First-principles data

HCl adsorbed on α-cristobalite SiO2(101) with 4.9 single silanols per nm², coverage 0.61 per nm², intact
functional: RPBE-D3//r2SCAN+rVV10
remark: the same calculation in r2SCAN+rVV10 missed its lab check
adsorbate binding energy E<sub>b</sub> (more negative = stronger binding): -0.33 eV

Rh(acac)3 adsorbed on α-Al<sub>2</sub>O<sub>3</sub>(0001), hydroxylated to 15.3 bridging OH per nm², adsorbed without dissociation, 0.73/nm²
functional: ωB97M-V//r2SCAN+rVV10
remark: not checked against measurements
adsorbate binding energy E<sub>b</sub> (more negative = stronger binding): -1.00 eV

MoOI on the (110) surface of molybdenum
functional: r2SCAN+rVV10//rev-vdW-DF2
remark: the same calculation in rev-vdW-DF2 missed its lab check
adsorption energy ΔE<sub>ads</sub> (exothermic negative): -6.62 eV
formation energy taking Mo(s), HI(g), H<sub>2</sub>O(g) and H<sub>2</sub>(g) as the reference states: -3.39 eV

TaCl<sub>5</sub> adsorbed on H-terminated Si(110), with one H on each top Si atom, adsorbed without dissociation, 0.80/nm²
functional: HSE06-D3//r2SCAN+rVV10
remark: not checked against measurements
adsorbate binding energy E<sub>b</sub> (more negative = stronger binding): -0.67 eV

Hf(OiPr)4 adsorbed on bare Ru(0001), adsorbed without dissociation, 0.63/nm²
functional: vdW-DF2
remark: the same calculation in r2SCAN+rVV10 missed its lab check; counts from the monomer, though the vapour can be largely dimers
adsorbate binding energy E<sub>b</sub> (more negative = stronger binding): -1.61 eV

MoCl<sub>5</sub> on hydroxylated m-HfO<sub>2</sub>(-111) (2.3 terminal OH, 2.3 bridging OH, 2.3 H<sub>2</sub>O per nm²), adsorbed without dissociation, 0.76/nm²
functional: ωB97M-V//r2SCAN+rVV10
remark: not checked against measurements; partly dissociated, with a bond stretched by over 18%; a bond of the surface opens
adsorbate binding energy E<sub>b</sub> (more negative = stronger binding): -3.37 eV

Si-terminated MoSi<sub>2</sub>(10-11) slab (hexagonal bulk structure) with HCN adsorbed
functional: rev-vdW-DF2
remark: this method missed its lab check
adsorption energy ΔE<sub>ads</sub> (exothermic negative): -2.09 eV
formation energy relative to CH<sub>4</sub>(g), NH<sub>3</sub>(g) and H<sub>2</sub>(g): 1.12 eV